First-principles data

PBEsol predicts that orthorhombic intermetallic RuRhCo6 (space group No. 25) has a maximum first-shell Ru–neighbour separation r_max of 2.555 Å.